1. gaseous IrCp(PF3), name: (cyclopentadienyl)(trifluorophosphine)iridium: B2GP-PLYP-D3(BJ)//ωB97X-D3(BJ) (remark: not checked against measurements; a ground state's spin is unsure) vertical ionization energy 7.20 eV, AIE 6.85 eV, vertical electron affinity 1.55 eV, electron affinity E(optimized neutral) − E(optimized anion) 1.96 eV
2. gaseous W(CO)4(NCMe), name: (acetonitrile)tetracarbonyltungsten: r2SCAN-D4//ωB97X-D3(BJ) (remark: not checked against measurements) vertical ionization energy 7.43 eV, AIE 7.34 eV, vertical electron affinity 1.25 eV, electron affinity E(optimized neutral) − E(optimized anion) 1.49 eV, VDE (anion) 1.60 eV
3. gaseous TaCl4(SMe), name: tetrachloro(methanethiolato)tantalum: PBE0-D3(BJ)//ωB97X-D3(BJ) (remark: not checked against measurements) vertical ionization energy 9.61 eV, AIE 8.69 eV, vertical electron affinity 2.15 eV, electron affinity E(optimized neutral) − E(optimized anion) 2.41 eV, VDE (anion) 2.66 eV
4. gaseous MoCl4Br, name: bromotetrachloromolybdenum: ωB97M-V//ωB97X-D3(BJ) (remark: not checked against measurements; far from the other functionals) vertical ionization energy 9.46 eV, electron affinity E(optimized neutral) − E(optimized anion) 4.42 eV, VDE (anion) 4.56 eV
5. gaseous Al(nPr)Cl, name: chloro(propyl)aluminium: ωB97M-V//ωB97X-D3(BJ) (remark: not checked against measurements) vertical ionization energy 7.43 eV, vertical electron affinity 1.13 eV, electron affinity E(optimized neutral) − E(optimized anion) 1.59 eV, VDE (anion) 1.90 eV
6. gaseous Co(EtCp)H, name: (ethylcyclopentadienyl)hydridocobalt: PBE0-D3(BJ)//ωB97X-D3(BJ) (remark: not checked against measurements) vertical ionization energy 8.00 eV, adiabatic IE with rearrangement upon ionization 7.24 eV, vertical electron affinity 0.75 eV, electron affinity E(optimized neutral) − E(optimized anion) 0.94 eV, VDE (anion) 0.98 eV
7. gaseous Sn(NMe2)4, name: tetrakis(dimethylamido)tin (TDMASn): PBE0-D3(BJ)//ωB97X-D3(BJ) (remark: not checked against measurements) vertical ionization energy 7.22 eV, AIE 6.89 eV, electron affinity E(optimized neutral) − E(optimized anion) 0.37 eV, VDE (anion) 1.49 eV
8. gaseous GeF4(PMe3), name: tetrafluoro(trimethylphosphine)germanium: ωB97M-V//ωB97X-D3(BJ) (remark: not checked against measurements) vertical ionization energy 10.36 eV, adiabatic ionisation energy (cation relaxes to weakly associated fragments) 8.47 eV, EA (adiabatic, anion made up of loosely associated fragments) 1.01 eV, VDE of the anionic complex of weakly interacting fragments 4.04 eV
9. gaseous SiHF2Br, name: bromodifluorosilane: r2SCAN-D4//ωB97X-D3(BJ) (remark: this method's mean absolute error is over its lab check's limit) vertical ionization energy 11.58 eV
10. gaseous SeMe(NHMe), name: methyl(methylamido)selenium: PBE0-D3(BJ)//ωB97X-D3(BJ) (remark: not checked against measurements) vertical ionization energy 8.38 eV, AIE 7.40 eV
11. gaseous Mo(CF3)Cl5, name: pentachloro(trifluoromethyl)molybdenum: r2SCAN-D4//ωB97X-D3(BJ) (remark: not checked against measurements) vertical ionization energy 9.85 eV, adiabatic IE with rearrangement upon ionization 7.34 eV, vertical electron affinity 3.83 eV, electron affinity E(optimized neutral) − E(optimized anion) 4.24 eV, VDE (anion) 4.27 eV
12. gaseous Pt(CO)2(OH2), name: aquadicarbonylplatinum: CCSD(T)//ωB97X-D3(BJ) (remark: not checked against measurements) vertical ionization energy 8.90 eV, vertical electron affinity 0.30 eV, EA (adiabatic, anion made up of loosely associated fragments) 1.22 eV, VDE of the anionic complex of weakly interacting fragments 1.27 eV